[HSE06+BSE] rutile (titania): refractive index n at 589 nm with electron-hole interaction = 2.716; vs observed: refractive index = 2.76 (rutile, average)
[HSE06+BSE] actinium oxybromide (AcOBr) (space group P4/nmm): refractive index n at 589 nm with electron-hole interaction = 2.167
[HSE06+BSE] BeSeO (space group P213): refractive index n at 589 nm with electron-hole interaction = 3.115
[HSE06+BSE] Al2SiO5 (space group Cmcm): refractive index n at 589 nm with electron-hole interaction = 1.785; vs observed: Al2SiO5 (sillimanite, Pnma): refractive index = 1.67 (mean over the principal directions)
[HSE06+BSE] ZrGe3O8 (space group P2): refractive index n at 589 nm with electron-hole interaction = 2.128
[HSE06+BSE] In2Mg4AsPN8 (space group Pm): refractive index n at 589 nm with electron-hole interaction = 2.340
[HSE06+BSE] ordered Hf0.75Zr0.25O2 (space group P-42m): refractive index n at 589 nm with electron-hole interaction = 2.305
[HSE06+BSE] fluorite-type magnesium difluoride: refractive index n at 589 nm with electron-hole interaction = 1.482; vs observed: MgF2 (P42/mnm): refractive index = 1.37 (at 2300 nm)
[HSE06+BSE] Ga2AlIn2Sc2N7 (space group Cm): refractive index n at 589 nm with electron-hole interaction = 2.912
[HSE06+BSE] NaBaSF (space group P4/nmm): refractive index n at 589 nm with electron-hole interaction = 2.107
[HSE06+BSE] H4NI (space group P4/nmm): refractive index n at 589 nm with electron-hole interaction = 2.003; vs observed: H4NI (phase not stated): refractive index = 1.7031 (at 589 nm, cubic)
[HSE06+BSE] beta-magnesium diphosphate (space group C2/m): refractive index n at 589 nm with electron-hole interaction = 1.728; vs observed: Mg2P2O7 (monoclinic, P21/c): refractive index = 1.604 (at 589 nm, anisotropic crystal)
[G0W0+BSE] barium monoxide (BaO) (space group P42/mnm): refractive index n at 589 nm with electron-hole interaction = 1.948; vs observed: BaO (Fm-3m): refractive index = 1.98 (at 589 nm, made by fusion)
[HSE06+BSE] HfGaAlMgO6 (space group R3): refractive index n at 589 nm with electron-hole interaction = 1.993
[HSE06+BSE] Hf2PbSrO6 (space group Cm): refractive index n at 589 nm with electron-hole interaction = 2.247
[HSE06+BSE] CsFr3H4O4 (space group P1): refractive index n at 589 nm with electron-hole interaction = 1.841